Simulation summary

compound; space group; case; theory; remark; result
reaction Hf(cyclo[CCHCHCHCH])CpCl2* → HfCpCl2* + cyclo[CCHCHCHCH]* on Hf/N-terminated HfN(100); -; -; r2SCAN+rVV10//rev-vdW-DF2; "the same calculation in rev-vdW-DF2 missed its lab check; the saddle is mainly another motion than the bond's breaking"; activation barrier from the adsorbed reactant 1.30 eV
bixbyite La2O3; -; substitutional tungsten impurity at the lanthanum site (WLa), substitutional on Wyckoff site 24d with 6 oxygen atoms around it at a mean 2.45 Å, each species in equilibrium with its pure element; HSE06 hybrid DFT; "a hybrid suits this metal reservoir poorly; not checked against measurements"; "formation energy with Fermi level at valence band top (charge -1) 11.18 eV; formation energy with Fermi level at valence band top (charge -2) 15.94 eV"
sinoite (Si2N2O); -; oxygen–nitrogen defect pair (ON–NO), defect charge +1, electron spin 1/2, point symmetry ~C1; DD-PBE0 on HSE06 geometries; -; "net spin on all the N atoms 0.99 electrons; net spin on all the O atoms 0.01 electrons; net spin on all the Si atoms 0.01 electrons"
CHCOH adsorbed on the Al/Ru termination of RuAl(110); -; -; detailed balance with unit sticking on RPBE//rev-vdW-DF2; the same calculation in rev-vdW-DF2 missed its lab check on binding energies; "log10 of the desorption rate constant in s⁻¹ (200 °C) -8.6; log10 of the desorption rate constant in s⁻¹ (300 °C) -3.9; log10 of the desorption rate constant in s⁻¹ (400 °C) -0.7"
bare Ni(111); -; ordered monolayer of the carboxylic acid C12H25NO2 (R-COOH → RCOO* + ½ H2, R = 11-aminoundecyl), 3.85 molecules per nm², 1 per cell; rev-vdW-DF2; not checked against measurements; "reaction energy per molecule (from the uncoated surface and the gas, negative if favourable) -1.83 eV; reaction energy per area (from the uncoated surface and the gas, negative if favourable) -7.0 eV/nm²; work function of the uncoated surface 5.37 eV"
monoclinic ZrO2; -; silicon–niobium defect pair (SiZr–NbZr), C1-symmetric defect with net charge +1; HSE06 at r2SCAN's lattice; -; mean distance from Si to 3 O neighbours (for the defect's Si) 1.657 Å
fluorinated (-111) surface of monoclinic HfO2 with 18.3 F atoms per nm²; -; ligand transfer F* + SiBr4 → Br* + SiFBr3, which hands Br to a top Hf atom (originally bonded to 5 F and 3 O), periodic surface cell, 1.31 nm² in area; HSE06-D3(BJ)//r2SCAN+rVV10; "not checked against measurements; the product has a lower form; the starting site has a lower form; the surface is metastable, as it has a lower form"; "reaction energy (from the separated reactants to the separated products) 1.00 eV; desorption energy of the gaseous product 1.08 eV"
Au interstitial in a-Ru46W28N26; -; optimized from starting points in the largest free-volume pockets, avg. over sites; PBEsol on r2SCAN geometries; "the same calculation in r2SCAN missed its lab check; a learned potential made the glass; other atoms move most in some hops; the glass settled further at some sites; single hops understate the barrier to diffusion"; "barrier of the easiest single hop 2.00 eV; solution energy at the easiest hop's saddle (against bulk Au) 2.95 eV"
an As vacancy near the interface of Al2O3 on As-terminated In0.5Ga0.5As(001); -; 1.1 Å into the In0.5Ga0.5As from interface 1, the upper As-terminated (001) face of In0.5Ga0.5As against Al2O3, at a site bonded to 1 Al + 1 Ga + 1 In; TASK; "one site in one model; not converged with the cell's size; a charge may be bound only by the small cell; the same calculation in HSE06 missed its lab check"; "effective correlation energy U (charge +1) 1.51 eV; effective correlation energy U (charge 0) 0.20 eV"
amorphous mixed oxide of indium, gallium and zinc in the atomic proportions 4:1:1; -; "nearest metal to an H on metal at an O vacancy holding one H (charge -1; with two electrons trapped on metals)"; HSE06 ΔSCF on r2SCAN geometries; "not checked against measurements; a learned potential made the glass; most sites may ionize in a larger cell; some sites aren't minima in HSE06; some sites include a lasting rearrangement of the glass; most sites are probably less stable than at charge +1"; scatter (1σ) of the core-level In 3d binding-energy shift (over 13 sites where that is In) 0.17 eV
amorphous mixed oxide of indium, gallium and zinc in the atomic proportions 1:2:1; -; "Ga atom (bonded to 4 O; 3.06 Å from the defect) at an O vacancy (charge +2; the missing O was bonded to 1 In, 1 Ga and 1 Zn; nearest metals Zn at 2.4 Å, Ga at 2.8 Å, In at 2.9 Å, Ga at 3.1 Å and Ga at 3.2 Å)"; HSE06 on r2SCAN geometries; "such values missed their lab check; a learned potential made the glass; the sign means little, as η is near 1"; quadrupole coupling C_Q of ⁷¹Ga -16.7 MHz
rutile TiO2; P42/mnm; vanadium (V, which isn't a vacancy) on Ti's site, net spin 0 μB at charge +1 and 1 μB at charge 0; HSE06 hybrid DFT; depends on the cell's size; "transition level above valence band (+1/0) 1.66 eV; transition level below conduction band (+1/0) 1.76 eV"
amorphous In-Ga-Zn oxide (In:Ga:Zn = 1:4:1); -; "O atom (bonded to 1 In, 1 Ga and 1 Zn; 3.11 Å from the defect) at an O vacancy holding one H (charge +1; as H on metal; the missing O was bonded to 1 In, 1 Ga and 2 Zn; nearest metals Zn at 1.9 Å, Zn at 1.9 Å, In at 2.2 Å, Ga at 2.5 Å and Ga at 3.6 Å)"; r2SCAN meta-GGA; "not checked against measurements; a learned potential made the glass; without the cell's charged background, about 0.2 eV higher per unit of positive charge; with the core hole its sign may differ"; "initial-state O 1s binding-energy shift (relative to its element's mean in the defect-free film) -0.15 eV; initial-state O 1s binding-energy shift (relative to the same atom without the defect) 0.19 eV"
amorphous In-Zn oxide (In:Zn = 1:5); -; "Zn atom (bonded to 4 O; 3.97 Å from the defect) at an O vacancy (charge 0; the missing O was bonded to 4 Zn; nearest metals Zn at 1.6 Å, Zn at 1.8 Å, Zn at 1.8 Å, Zn at 2.2 Å and Zn at 2.7 Å)"; r2SCAN meta-GGA; "such values missed their lab check; a learned potential made the glass; it may ionize in a larger cell"; "quadrupole coupling C_Q of ⁶⁷Zn -19.5 MHz; field-gradient asymmetry η 0.69"
Zn2SnO4 (P4122) with W on 12.5% of the Sn sites (1.5×10²¹ cm⁻³); -; periodic array of neutral dopants, at the undoped r2SCAN lattice, no spin-orbit coupling; r2SCAN meta-GGA; "the same calculation in HSE06 missed its lab check; dopant states pin the Fermi level, so the carrier count is an estimate"; calculated change in the band gap on doping (between the host-like band edges) 0.139 eV
In-Ga-O in the amorphous phase (In:Ga at. ratio 1:2); -; "O atom (bonded to 3 Ga; 2.96 Å from the defect) at an O vacancy holding one H (charge +1; as H on metal; the missing O was bonded to 1 In and 2 Ga; nearest metals Ga at 1.7 Å, In at 2.2 Å, Ga at 2.4 Å, In at 3.2 Å and Ga at 3.6 Å)"; r2SCAN meta-GGA; "such values missed their lab check; a learned potential made the glass"; "quadrupole coupling C_Q of ¹⁷O 5.43 MHz; field-gradient asymmetry η 0.60"
cubic Y2O3; Ia-3; Ti on Y's site, on the Y site with 6 O neighbours at a mean 2.28 Å, net spin 1 μB at charge 0 and 2 μB at charge -1; HSE06 hybrid DFT; -; "mass-weighted displacement ΔQ between the charge states (0/-1) 1.69 amu^½ Å; largest displacement of an atom between the charge states (0/-1) 0.16 Å"
SiHCl3* → SiHCl2* + Cl* on Br-precovered, Si-terminated TaSi2(10-12) (7.9 Br/nm²); -; slab area 1.53 × 10⁻¹⁴ cm² per cell; rev-vdW-DF2; "this method missed its lab check on clean surfaces' barriers; the layer has a lower arrangement that the search missed; the surface itself rearranges; the layer rearranges into a higher form than its reference, and a lower one may exist; may include a further rebuilding of the surface; only an estimate, as no saddle converged"; energy of the transition state relative to the gas-phase reactant 2.13 eV
amorphous In-Ga-Zn oxide (In:Ga:Zn = 1:1:2); -; "Zn atom (neighbours O at 1.97, 1.98, 2.01 and 2.02 Å; nearest metal Zn at 2.89 Å; 5.1 Å from the defect) at an O vacancy with one H 2.2 Å away (charge 0; as H on metal; the missing O was bonded to 2 Ga and 1 Zn; the metals nearest to the vacant site are Ga at 1.9 Å, Zn at 2.5 Å, Ga at 2.7 Å, Zn at 3.1 Å and Zn at 3.2 Å)"; r2SCAN meta-GGA; "not checked against measurements; a learned potential made the glass; the isotropic part lacks core polarization; this form is never the stable one in HSE06"; "isotropic ⁶⁷Zn hyperfine coupling 20.3 MHz; principal ⁶⁷Zn hyperfine value (smallest in size) 19.2 MHz; principal ⁶⁷Zn hyperfine value (middle in size) 19.5 MHz; principal ⁶⁷Zn hyperfine value (largest in size) 22.1 MHz"
α-cristobalite SiO2(101) with a single-silanol surface concentration of 4.9 × 10¹⁴ cm⁻²; -; "reaction O-H* + Si2Cl6 + NMe3 → O-Si(SiCl3)Cl2* + NMe3·HCl (first ligand exchange; SiCl3 = trichlorosilyl), simulation box cross-sectional area: 1.63 nm2"; r2SCAN+rVV10; not checked against measurements; "co-adsorption energy of both molecules before reaction (negative if bound) -1.52 eV; reaction energy (from the separated reactants to the separated products, at the best site found) -1.46 eV"
reaction of WCl6 with H2O2 to form W(OOH)Cl5 and HCl in the gas phase; -; -; PBE0-D3(BJ)//ωB97X-D3(BJ) (ωB97X-V for some structures); the same calculation in ωB97M-V missed its lab check on activation energies; activation enthalpy at 298 K (from separated reactants, singlet path) 77.5 kJ/mol
magnesium replacing one tantalum atom 3.7 Å below the nitrogen-terminated (10-11) face of ε-phase TaN; -; -; rev-vdW-DF2; -; "height of Mg above the clean surface's top atoms -3.70 Å; displacement of Mg from the lattice site 0.01 Å; distance from Mg to the nearest N 2.17 Å; distance from Mg to the nearest Ta 2.91 Å; Bader charge of Mg 1.63 e; largest displacement of a host atom 0.07 Å"
MgZn3Se4; P-43m, No. 215; substitutional platinum impurity at the magnesium site (PtMg), alloy with an ordered atomic arrangement; HSE06 hybrid DFT; -; emission width at 300 K (hole capture at charge -1) 0.32 eV
reaction 3 AlH3(N(CH3)3)(g) + WF6(g) → W(s) + 3 AlHF2(g) + 3 N(CH3)3(g) + 3 H2(g); -; -; rev-vdW-DF2; this method missed its lab check, putting depositions too far uphill; "electronic reaction energy -3.81 eV; reaction free energy with each gas at 1 bar (200 °C) -7.48 eV; reaction free energy with each gas at 1 bar (300 °C) -8.18 eV; reaction free energy with each gas at 1 bar (400 °C) -8.88 eV"